At the r2SCAN level, CuGeF6 in P-1 shows a hole effective mass at 22 degrees from the direction perpendicular to the ab plane of 8.2 m_e and a hole effective mass at 4 degrees from the crystallographic a direction of 36 m_e.

According to r2SCAN+rVV10, the sodium yttrium actinium sulfide Na$_2$YAcS$_4$ in P2/m, No. 10 has a hole effective mass m$_h$* at 2° from the (100) normal of 1.2 m_e, a hole effective mass at 2° from the c axis of 2.1 m_e and an effective hole mass parallel to b of 2.5 m_e.

At the r2SCAN+rVV10 level, CsCmTe$_2$ in R-3m, No. 166 shows a hole effective mass in the ab plane of 0.47 m_e and a hole mass parallel to the c-axis of 3.5 m_e.

At the r2SCAN+rVV10 level, the lithium beryllium aluminum telluride LiBe$_2$AlTe$_4$ in I-42m, No. 121 shows a hole effective mass in the ab plane of 0.52 m_e and a hole mass parallel to the c-axis of 0.66 m_e.

At the r2SCAN level, Tm$_4$Na$_5$Si$_4$O$_{16}$F in I-4, No. 82 shows a hole effective mass in the ab plane of 20 m_e and a hole mass parallel to the c-axis of 4.2 m_e.

At the r2SCAN+rVV10 level, sodium dipotassium citrate in P-1, No. 2 shows a hole effective mass at 19 degrees from the crystallographic a direction of 3.5 m_e and an effective mass of holes in a direction inclined at 6° to [10−1] of 9.0 m_e.

According to r2SCAN, CuLa$_2$LiO$_2$S$_2$ in P-4m2, No. 115 has a hole effective mass in the ab plane of 0.96 m_e and a hole mass parallel to the c-axis of 6.1 m_e.

At the r2SCAN level, Ti3Pt4Bi2Sb2 in I-42m shows a hole effective mass in the ab plane of 0.41 m_e.

According to r2SCAN, Ag2BeGeSe4 in I-4, #82 has a hole effective mass in the ab plane of 0.93 m_e and a hole mass parallel to the c-axis of 0.49 m_e.

At the r2SCAN+U+rVV10 level, MoBr$_2$Cl$_3$ in P-1, No. 2 shows a hole effective mass at 15° from the c axis of 2.0 m_e, a hole effective mass m$_h$* at 14° from the (100) normal of 3.1 m_e and a m$_h$* (10° from b) of 7.0 m_e.

According to r2SCAN+rVV10, BaCa2Sb2 in P-3m1 has a hole effective mass in the ab plane of 2.1 m_e and a hole mass parallel to the c-axis of 0.42 m_e.

At the r2SCAN+rVV10 level, silicon phosphide in P-3m1, No. 164 shows a hole effective mass in the ab plane of 1.8 m_e and a hole mass parallel to the c-axis of 0.18 m_e.

According to r2SCAN, K$_3$BrF$_6$ in P2$_1$/c, No. 14 has a hole effective mass at 2 degrees from the crystallographic a direction of 20 m_e.

According to r2SCAN, the barium zirconium oxide Ba$_2$ZrO$_4$ in Pbam, No. 55 has an effective hole mass parallel to a of 2.0 m_e, an effective hole mass parallel to b of 2.2 m_e and a hole mass parallel to the c-axis of 2.5 m_e.

At the r2SCAN level, FrClF$_4$ in Immm, No. 71 shows an effective hole mass parallel to a of 6.8 m_e, an effective hole mass parallel to b of 11 m_e and a hole mass parallel to the c-axis of 16 m_e.

At the r2SCAN level, the rubidium sodium iridium oxide Rb$_3$NaIr$_2$O$_8$ in C2/m, No. 12 shows an effective hole mass parallel to b of 5.6 m_e, a hole effective mass at 22 degrees from the direction perpendicular to the ab plane of 18 m_e and an effective mass of holes in a direction inclined at 14° to [10−1] of 28 m_e.

According to r2SCAN, the barium platinum oxide Ba$_4$Pt$_3$O$_9$ in P1, No. 1 has a hole effective mass at 3 degrees from the crystallographic a direction of 5.3 m_e and a hole effective mass at 11 degrees from the direction perpendicular to the ab plane of 31 m_e.

At the r2SCAN+U level, the gallium aluminum vanadium fluoride GaAlVF$_6$ in P312, No. 149 shows a hole effective mass in the ab plane of 26 m_e and a hole mass parallel to the c-axis of 49 m_e.

According to r2SCAN, KCrAlH6 in P-6m2 has a hole effective mass in the ab plane of 0.39 m_e.

According to r2SCAN+rVV10, the thallium silver barium chloride TlAgBaCl$_6$ in P312, No. 149 has a hole effective mass in the ab plane of 6.3 m_e and a hole mass parallel to the c-axis of 6.9 m_e.

According to r2SCAN+rVV10, intermetallic Cs$_2$RbAg$_3$Bi$_2$ in R-3m, No. 166 has a hole effective mass in the ab plane of 0.86 m_e and a hole mass parallel to the c-axis of 0.94 m_e.

According to r2SCAN+rVV10, ScKGeTe$_3$ in P2$_1$/m, No. 11 has a m*$_h$ (∥ [101]) of 0.75 m_e, an effective hole mass parallel to b of 0.76 m_e and an effective mass of holes in a direction inclined at 14° to [10−1] of 9.0 m_e.

At the r2SCAN level, the lithium copper magnesium fluoride LiCuMgF$_6$ in P4$_2$nm, No. 102 shows a hole mass parallel to the c-axis of 32 m_e.

At the r2SCAN+rVV10 level, Ba$_3$AsP$_2$ in P-62m, No. 189 shows a hole effective mass in the ab plane of 1.7 m_e and a hole mass parallel to the c-axis of 1.2 m_e.